{"formula": "C(ads) on Ru(10-15)", "xc": "rev-vdW-DF2", "remark": "this method missed its lab check", "formation energy referenced to gas-phase CH4 and H2 [eV]": 1.03}